r2SCAN run on NaLaScNbO6 (C2/m), +3% uniaxial strain along [100] (remark: doubtful) finished: hole mass (harmonic mean over directions) = 3.425 m_e
rev-vdW-DF2 run on WMoSe2Te2 (P3m1, no. 156), +2% (0001) biaxial strain finished: hole mass (harmonic mean over directions) = 0.930 m_e, mean in-plane stress, positive in tension = 3.388 GPa
r2SCAN run on Tl3AsO3 (R3m) finished: hole mass (harmonic mean over directions) = 1.028 m_e
LDA run on GaB2N2P (P3m1), on the lattice of AlB2N2P finished: hole mass (harmonic mean over directions) = 0.378 m_e
PW91 run on Mo4Se7S, sheet, strained -1% along both in-plane axes finished: hole mass (harmonic mean over directions) = 0.690 m_e
PBE run on LiPSe2 (Cc), +2.4% biaxial strain in the (100) plane finished: hole mass (harmonic mean over directions) = 0.708 m_e, energy relative to the unstrained cell = 3.890 meV/atom, mean in-plane stress, positive in tension = 1.143 GPa
r2SCAN run on hafnium zirconium titanium oxide HfZr2TiO8 (P2, no. 3), under +0.75% shear between [010] and [001] (remark: doubtful) finished: hole mass (harmonic mean over directions) = 3.034 m_e
GFN1-xTB (tight binding) run on SnSi4C5 (R3m, no. 160), under uniaxial strain of +1.5% in the [11-20] direction finished: hole mass (harmonic mean over directions) = 1.138 m_e, energy relative to the unstrained cell = 2.760 meV/atom, uniaxial stress, positive in tension = 5.026 GPa
PBE run on BaNCTeCl (P2_1/m, no. 11), +1.2% (100) biaxial strain (remark: doubtful) finished: hole mass (harmonic mean over directions) = 1.743 m_e
PBE run on cesium bismuth zirconium oxide CsBiZr2O6 (P4/mmm, no. 123) (remark: doubtful) finished: hole mass (harmonic mean over directions) = 1.950 m_e
PBEsol run on scandium indium nitride ScInN2 (I4_1/amd, no. 141) finished: hole mass (harmonic mean over directions) = 0.547 m_e
GFN1-xTB (tight binding) run on ZrSi5N8 (I-4, no. 82), -0.75% (001) biaxial strain (remark: doubtful) finished: hole mass (harmonic mean over directions) = 3.266 m_e
RPBE run on CsBa2PBr2 (P-6m2, no. 187) (remark: doubtful) finished: hole mass (harmonic mean over directions) = 2.510 m_e
GLLB-SC run on gallium aluminum nitride GaAl3N4 (C2/m, no. 12), +2% (001) biaxial strain finished: hole mass (harmonic mean over directions) = 0.552 m_e
PBE run on Au3TaS2Te2 (Cmm2), -1.6% biaxial strain in the (010) plane finished: hole mass (harmonic mean over directions) = 0.343 m_e
r²SCAN+rVV10 run on silver bismuth oxide AgBiO2 (P4mm, no. 99) (remark: doubtful: the gap is so narrow that the bands may be inverted) finished: hole mass (harmonic mean over directions) = 0.526 m_e
PBEsol run on SiGeN2O (P2_1, no. 4) (remark: doubtful) finished: hole mass (harmonic mean over directions) = 1.847 m_e
GLLB-SC run on BiSb3S6, sheet finished: hole mass (harmonic mean over directions) = 1.648 m_e
PBE run on silicon dioxide (SiO2) (I4/mmm, no. 139), +0.5% (001) biaxial strain (remark: doubtful) finished: hole mass (harmonic mean over directions) = 1.761 m_e
PBEsol run on GeSn3O8 (P2/m, no. 10) finished: hole mass (harmonic mean over directions) = 1.428 m_e
LDA run on Zr2GeSiO8 (Cmmm, no. 65) finished: hole mass (harmonic mean over directions) = 1.751 m_e
r2SCAN run on Li2BaMgP2O8 (P-3, no. 147) (remark: doubtful) finished: hole mass (harmonic mean over directions) = 3.175 m_e
PBE run on magnesium zinc oxide MgZn7O8 (Pm, no. 6), uniaxially strained by -1.5% along [001], zero transverse strain finished: hole mass (harmonic mean over directions) = 0.567 m_e, energy relative to the unstrained cell = 1.604 meV/atom, uniaxial stress, positive in tension = -2.835 GPa
r2SCAN run on magnesium zinc oxide MgZn2O3 (P6_3mc, no. 186), at a pressure of 3 GPa finished: hole mass (harmonic mean over directions) = 1.069 m_e
RPBE run on scandium gallium aluminum oxide Sc2GaAlO6 (P-6m2, no. 187), at a pressure of 16 GPa finished: hole mass (harmonic mean over directions) = 1.079 m_e
r2SCAN run on indium aluminum phosphide In5AlP6 (Cm, no. 8), uniaxially strained by +3% along [001], zero transverse strain finished: hole mass (harmonic mean over directions) = 0.198 m_e, energy relative to the unstrained cell = 7.000 meV/atom, uniaxial stress, positive in tension = 3.023 GPa
PBE run on La2CdS4 (Fd-3m) (remark: doubtful) finished: hole mass (harmonic mean over directions) = 0.823 m_e
PBEsol run on ZrGeSi2O8 (C2/m, no. 12), at a pressure of 4 GPa finished: hole mass (harmonic mean over directions) = 1.475 m_e
LDA run on TiSi3O8 (R-3m, no. 166) finished: hole mass (harmonic mean over directions) = 1.447 m_e
PBEsol run on Cs2GeSnCl6 (P4/mmm, no. 123) (remark: doubtful: the gap is so narrow that the bands may be inverted) finished: hole mass (harmonic mean over directions) = 0.049 m_e
PBEsol run on GeSiO4 (P321), at 9 GPa finished: hole mass (harmonic mean over directions) = 1.634 m_e
PBE+D3(BJ) run on indium gallium aluminum phosphide InGaAlP3 (Cm, no. 8), under uniaxial strain of +1% in the [010] direction finished: hole mass (harmonic mean over directions) = 0.245 m_e